Compound; Case; Functional; Remark; Result
clean α-Al2O3(1-102) surface; "surface Al atom (bonded to 5 O, and to N of the adsorbate; 0.2 Å below the adsorbate-free surface's top heavy atom) beside intact adsorbed pyridine, coverage 0.82 per nm²"; HSE06 ΔSCF on r2SCAN+rVV10 geometries; -; ΔBE(Al 2p3/2) vs. the substrate peak -0.06 eV
bare GaN(10-10); "Al atom (in CH3Al; bonded to C, and to 2 N and Ga of the surface) of reacted AlMe3 (split into CH3Al (on Ga and N) and 2 × CH3 (on Ga)), coverage 1.01 per nm²"; HSE06 ΔSCF on r2SCAN+rVV10 geometries; "not checked against measurements; other products may be lower"; XPS chemical shift of Al 2p3/2 with respect to Al bound to 3 C in gaseous trimethylaluminium -0.13 eV
bare AlN(10-10); "surface Al atom (bonded to 3 N, and to Cl of the adsorbate; 0.1 Å below the adsorbate-free surface's top heavy atom; one of 2 alike) beside intact adsorbed Si2Cl6, coverage 1.08 per nm²"; PBEsol ΔSCF on r2SCAN+rVV10 geometries; "its lab check passed, but had no case like this; at best metastable, as a reacted form is lower"; ΔBE(Al 2p3/2) vs. the substrate peak 0.65 eV
bare (0001) face of beta-Si3N4; Al atom (bonded to 3 N of the surface) of reacted AlEt3 (split into Al (on N) and 3 × C2H5 (on Si)), coverage 0.67 per nm²; HSE06 ΔSCF on r2SCAN+rVV10 geometries; "not checked against measurements; the surface is metastable, as it has a lower form; other products may be lower"; Al 2p3/2 core-level shift relative to Al bonded to 3 C in gas-phase AlEt3 1.38 eV
bare monoclinic HfO2(001); Al atom (bonded to 2 C and Cl, and to O of the surface) of intact adsorbed AlMe2Cl, coverage 0.95 per nm²; PBEsol ΔSCF on r2SCAN+rVV10 geometries; "not checked against measurements; the surface is metastable, as it has a lower form; a bond of the surface opens"; Al 2p3/2 photoelectron binding-energy shift ΔE_b, taking Al bonded to 2 C and Cl in gaseous AlCl(CH3)2 as zero -1.85 eV
(001)-oriented anatase TiO2 after surface hydroxylation (4.7 × 10¹⁴ terminal OH groups/cm²); "Al atom (in C4H10AlO; bonded to O and C, and to 2 O of the surface) of the adsorbed product of the step O-H* + AlMe2(OiPr) → O-AlMe(OiPr)* + CH4, coverage 0.78 per nm²"; r2SCAN ΔSCF on r2SCAN+rVV10 geometries; "not checked against measurements; the real surface's full reconstruction is left out; the product may have lower forms"; "Al 2p3/2 CLS (ref. Al bonded to O and 2 C in gas-phase DMAI) -0.69 eV; initial-state part of the Al 2p3/2 shift (relative to Al bonded to O and 2 C in gaseous AlMe2(OiPr)) 0.59 eV; ΔE_FS, final-state contribution to the Al 2p3/2 BE shift relative to Al bonded to O and 2 C in gaseous DMAI -1.28 eV"
bare (0001)-oriented cobalt surface; Al atom (bonded to C and Cl, and to 3 Co of the surface) of intact adsorbed AlMe2Cl, coverage 1.19 per nm²; RPBE ΔSCF on r2SCAN+rVV10 geometries; "not checked against measurements; partly dissociated, with a bond stretched by over 18%; at best metastable, as a reacted form is lower"; ΔBE(Al 2p3/2) vs. Al bonded to 2 C and Cl in AlMe2Cl(g) (adsorbate-free surface work function added) -2.41 eV
bare (110)-oriented molybdenum surface; "Al atom (in CH3Al; bonded to C, and to 4 Mo of the surface) of reacted AlMeCl2 (split into CH3Al (on Mo) and 2 × Cl (on Mo)), coverage 0.89 per nm²"; PBEsol ΔSCF on r2SCAN+rVV10 geometries; "not checked against measurements; other products may be lower"; core-level Al 2p3/2 binding-energy shift (relative to Al bonded to C and 2 Cl in gaseous AlMeCl2, after adding the adsorbate-free surface's work function) -4.56 eV